DFT results

## the transition state of the gas-phase silylation W((CH3)3CN)2(N(CH3)2)2 + SiH4 → W((CH3)3CN)2(N(CH3)2)(SiH3) + HN(CH3)2, singlet path
ωB97X-D3(BJ) results
H-N distance (forming bond): 1.19 Å
H-N Mayer bond order (forming bond): 0.51

## substitutional Ge_(1−x)Ti_x (Fd-3m, x = 3.12%, [Ti] = 1.4×10²¹ cm⁻³), periodic charge-neutral doping, pristine r2SCAN lattice constants, SOC not included, using the L-valley conduction band edge
LAK on r2SCAN geometries results
remark: not checked against measurements
mean energy of the Ti d level in the conduction band (above the valence band edge): 1.25 eV
bottom of the Ti d level in the conduction band (above the valence band edge): 0.78 eV
top of the Ti d level in the conduction band (above the valence band edge): 1.76 eV
filling of the Ti d level in the conduction band: 0.0 %
share on Ti of the Ti d level in the conduction band: 64 %

## MoH2Cp2 adsorbed on Mo(321) precovered with 10.8 H per nm², lateral cell area: 1.67 nm²
optB88-vdW//rev-vdW-DF2 results
remark: the same calculation in rev-vdW-DF2 missed its lab check on clean surfaces; an adsorbate's ring lies on the surface, and has nearly left its metal; it may split as it lands
change in adsorption energy from the clean surface (positive if weaker): 1.66 eV

## amorphous Ga-Zn oxide (Ga:Zn = 2:1), Ga atom (bonded to 4 O and 1 H; to 4 O without the defect; 1.69 Å from the defect) at interstitial H (charge -1; as H on metal; nearest metals Zn at 1.7 Å, Ga at 1.7 Å, Ga at 2.8 Å, Ga at 3.0 Å and Ga at 3.4 Å)
LAK on r2SCAN geometries results
remark: such values missed their lab check; a learned potential made the glass; usually not the lowest form at this charge
quadrupole coupling C_Q of ⁷¹Ga: 14.5 MHz

## wurtzite AlN [P63mc], Zr on Al's site next to Zr on Al's site, charge +1, spin 1/2, about Cs symmetry, nucleus: Al with 4 N at 1.85 to 1.90 Å, 3.25 Å from the atom with the most spin
hybrid DFT (HSE06) results
remark: the isotropic part lacks core polarization
isotropic ²⁷Al hyperfine coupling a: 10.2 MHz
axial ²⁷Al hyperfine coupling b (A∥ = a + 2b): 0.88 MHz

## reaction AlCpI2* → AlI2* + (Cp)* on Al/Cu-terminated θ-CuAl2(101)
RPBE//rev-vdW-DF2 results
remark: this method puts whole depositions too far uphill
reaction energy (each species adsorbed separately): 0.17 eV

## clean α-Al2O3(0001) slab, Ti atom (bonded to 4 O, and to 3 O of the surface) of intact adsorbed Ti(OMe)4, coverage = 0.73/nm2
r2SCAN on r2SCAN+rVV10 geometries results
remark: less sure, as electrons probably drifted into a level that the hole pulls down
Bader charge of Ti (with the core hole, counting its charge): 2.03 e
adsorbate's gain of Bader electrons with the core hole (which overstates the charge transfer): 0.54

## a-InGaZnO (In:Ga:Zn = 3:1:2), O atom (bonded to 2 In and 2 Zn; 3.45 Å from the defect) at an O vacancy (charge +2; the missing O was bonded to 2 In, 1 Ga and 1 Zn; nearest metals In at 1.9 Å, Ga at 2.0 Å, In at 2.6 Å, In at 2.9 Å and Zn at 3.2 Å)
DFT (r2SCAN) results
remark: not checked against measurements; a learned potential made the glass; includes a lasting rearrangement of the glass; without the cell's charged background, about 0.2 eV higher per unit of positive charge; with the core hole its sign may differ
initial-state O 1s binding-energy shift (relative to its element's mean in the defect-free film): 0.04 eV
initial-state O 1s binding-energy shift (relative to the same atom without the defect): -0.09 eV

## TiSi2 [Fddd, #70], freestanding 1.24 nm thick membrane with (111) surface orientation, made, axes labelled so that a is shortest and c longest, 20-layer slab, both surfaces Si-terminated, cut plane 0.28 Å above the next Si layer, 4.4 Cl atoms/nm² in an ordered overlayer on the upper surface, T = 300 K, transport along [10-1]
PBEsol on rescaled r2SCAN geometries results
remark: not checked against measurements
ballistic conductance per width (Fermi level shifted by -0.2 eV): 6.11 G₀/nm
ballistic conductance per width (Fermi level shifted by -0.1 eV): 5.80 G₀/nm
ballistic conductance per width (Fermi level shifted by +0.1 eV): 5.74 G₀/nm
ballistic conductance per width (Fermi level shifted by +0.2 eV): 5.62 G₀/nm

## amorphous SiO2 surface with an OH density of 4.1 nm⁻², reaction O-H* + O-SiH2Me* → (O)2SiHMe* + H2 (later ligand exchange; following O-H* + SiH3Me → O-SiH2Me* + H2; the grafted Si is bonded to one O of the surface), lateral cell area of 1.45 nm²
r2SCAN+rVV10 results
remark: one patch of a glass that a learned potential made
Bader charge of the reacting Si atom at the transition state: 3.05 e

## bare Cu(111) plus 9.1 Cl/nm², one impact of a neutral 15 eV Ar atom, incident along the surface normal, impact point 0.1 Å from the centre of the widest gap among the topmost atoms, path 0.09 Å from Cu at 0.5 Å below the top and 1.39 Å from Cu at 2.5 Å below the top, substrate at 0 K, depths relative to the highest host atom, positive downward
r2SCAN molecular dynamics results
remark: one trajectory, not a mean
depth of the projectile (at 79.6 fs): -2.06 Å
depth of the projectile (at 98.3 fs): -2.71 Å
depth of the projectile (at 116.6 fs): -3.36 Å
depth of the projectile (at 134.8 fs): -4.01 Å

## a-InGaZnO (In:Ga:Zn = 3:2:1), O atom (neighbours Ga at 1.91 Å (which has 4 O), In at 2.15 Å (4 O), In at 2.15 Å (6 O), Zn at 2.18 Å (5 O); 3.19 Å from the defect) at an O vacancy with one H 3.1 Å away (charge 0; as H on metal; the missing O was bonded to 2 In and 2 Ga; the metals nearest to the vacant site are Zn at 2.2 Å, In at 2.2 Å, In at 2.3 Å, In at 2.5 Å and Ga at 3.6 Å)
HSE06 on r2SCAN geometries results
remark: a learned potential made the glass; it may ionize in a larger cell; this form is never the stable one in HSE06
net s spin on the atom (in its PAW sphere): 0.009 electrons
net p spin on the atom (in its PAW sphere): 0.037 electrons

## cleavage of the V–O bond by aqueous HF2⁻ in the VO(OH)2-OVO(OH)2 cluster model of V2O5, 3 additional explicit waters, etchant concentration 1 mol L⁻¹, via initial coordination of the entering ligand to the metal, not the lowest route located
LC-ωPBE-D3(BJ)/SMD//B3LYP-D4 results
remark: this method missed its lab check; the metal has fewer neighbors than in many solids, so may react far more easily than its film; the metal may hold too few waters; ωB97M-V's barriers on metals are below measured ones; forms with a further bridge, which can be much lower, were left out
Gibbs energy barrier at 25 °C (largest rise from the reactants or any minimum reached first): 35.9 kJ/mol

## uncovered (110) surface of SnO2 with the rutile structure, ordered monolayer of the alcohol C10H5F17O (R-OH → RO* + H*, R = 1H,1H,2H,2H-perfluorodecyl, H* on a surface anion), packing density 2.33 molecules/nm², 1 per supercell
rev-vdW-DF2 results
remark: this kind of calculation missed its lab check; sensitive to the slab's thickness; such changes were mostly too negative
change in work function on coating (the step in the vacuum level, with no band bending): -0.28 eV

## reaction 11/8 Mo5Si3(s) + MoO2Br2(g) → 21/8 Mo3Si(s) + SiO2(s) + 1/2 SiBr4(g)
rev-vdW-DF2 results
remark: this method missed its lab check, putting depositions too far uphill
electronic reaction energy: -3.68 eV
reaction free energy with each gas at 1 bar (200 °C): -2.92 eV
reaction free energy with each gas at 1 bar (300 °C): -2.78 eV
reaction free energy with each gas at 1 bar (400 °C): -2.64 eV

## Ta self-diffusion along the Σ7 (321)[-111] symmetric tilt grain boundary in bcc Ta
DFT (r2SCAN) results
remark: this method missed its lab check
activation energy including any defect formation (along [1-45]): 2.73 eV